{"compound": "amorphous Ta2O5 with 4.7 OH/nm²", "system": "reaction O-H* + O-AlMe2* → (O)2AlMe* + CH4 (later ligand exchange; following O-H* + AlMe3 → O-AlMe2* + CH4; the grafted Al is bonded to one O and one OH of the surface), 1.27 nm² surface cell", "method": "rev-vdW-DF2//r2SCAN+rVV10", "remark": "r2SCAN+rVV10 missed its lab check on barriers; one patch of a glass that a learned potential made", "activation energy barrier (E_a) [eV]": 0.95, "reverse activation energy from the adsorbed products [eV]": 1.27}
{"compound": "β-Si3N4(0001) with 6.0 NH2 and 6.0 NH per nm²", "system": "etch step (*N)2Si(OH)2 + H2O(g) + NH3(g) → (*N)Si(OH)3 + *NH + NH3(g) (H2O breaking the Si-N back bond, with NH3 as the proton's relay; once the site has reacted with 1 H2O; the site also has a dative bond to *NH2), 1.50 nm² cell", "method": "ωB97M-V//r2SCAN+rVV10 with a CCSD(T) cluster correction", "remark": "not checked against measurements", "ΔE_co-ads of the two molecules prior to reaction (negative means binding) [eV]": -0.92}